## CuIn5S4Se4 (P-42m), neutral In vacancy (next to 4 Se), 28-atom cell
r2SCAN+D3(BJ)-ATM results
remark: doubtful: the moment doesn't fit the electron count, so bands are partly filled on this k-mesh
calculated width of the largest electronic gap close to E_F: 0.336 eV
calculated energy separation between the highest filled and lowest empty states: 0.000 eV
experimental value: CuIn5S4Se4 (phase not stated): band gap = 1.3 eV (film, spray pyrolysis)

## MgCd2HgTe4 (R3m), (11-20) surface, 6.9 Å film
DFT (PBEsol) results
γ_surf: 0.29 J/m²

## Y2Au2Pb, (100)-oriented film, thickness t ≈ 8 Å
r2SCAN meta-GGA results
remark: doubtful
DOS within ~0.2 eV of E_F: 0.615 states/eV per atom

## Cu4GaFe3S8 (C2)
r2SCAN meta-GGA results
remark: not the ground state
average volume per atom: 18.3 A^3/atom

## MgInSnBi (P4mm), (110) surface, film 12.2 angstroms in thickness
DFT (PBEsol) results
γ_surf: 0.46 J/m²

## Ir3Ni (P4/mmm), (110) surface, 3.8 Å film
DFT (PBEsol) results
workfunction: 5.63 eV

## Sc4TiIn5 (P4/mmm), (110) surface, film 6.6 angstroms in thickness
HISS results
net spin moment: 0.11 μB/atom

## Bi2Ge3O9 (P63/m), Br incorporated on the O sublattice (next to 1 Ge), 1-in-18 replacement
r2SCAN+D3(BJ)-ATM results
calculated width of the largest electronic gap close to E_F: 1.848 eV
calculated energy separation between the highest filled and lowest empty states: 1.091 eV